Computed values

r2SCAN+U+rVV10 shifted to the HSE06 gap gives Mn$_{2}$F$_{7}$ [C2/c] a long-wavelength refractive index of 3.19 and an index of refraction at 589 nm of 1.22.
r²SCAN gives Ta2MoIr [P4/mmm] an EFG V$_{zz}$ (Ta) of -3.40 ×10²¹ V/m², a Ta-site field-gradient asymmetry parameter of 0.04, an absolute value of eQV_zz/h at the tantalum nucleus of 261 MHz and a frequency of the uppermost Ta NQR line of 55.9 MHz.
r2SCAN+rVV10 predicts that C10H10AuN2O2S8 [P21/c, #14] has an EFG V$_{zz}$ (Au) of 14.6 ×10²¹ V/m² and an Au-site field-gradient asymmetry parameter of 0.61.
r2SCAN+rVV10 gives trigonal GaPO$_{4}$(0001) on ilmenite-type CaSnO$_{3}$(0001) a work of separation W$_{sep}$ of 1.89 J/m2 and an interface dipole potential step ΔV of 3.07 eV.
r2SCAN with spin–orbit coupling predicts that BaMgMnS$_{3}$ [Cmcm] has a Mn orbital moment for magnetization along [0.19 1 0] of 0.007 μ_B and an orbital magnetic moment of manganese with spins along c of 0.006 μ_B.
r2SCAN+rVV10 shifted to the HSE06 gap predicts that C$_{20}$H$_{15}$ClN$_{2}$O [P$\bar{1}$] has a direct-transition absorption onset at α = 10 × 10⁴ cm⁻¹ of 3.06 eV.
r2SCAN with HSE06 band edges predicts that Ca on the Zn site in Ca$_{3}$Zn$_{3}$Te$_{2}$O$_{12}$ garnet (optimal growth conditions for forming the defect) has an energy of formation for net charge +1 with the electron chemical potential at the VBM of 0.62 eV.
r2SCAN with HSE06 band edges gives O vacancy in N-Nb2O5 [C2/m] (site 4i at 0.3 0 0.78) (remark: further charges may be stable; By its imaginary polar vibration the perfect crystal would distort at 0 K, and these numbers are for the undistorted form) a classical activation barrier to radiationless hole capture at a centre of charge +1 of 0.55 eV.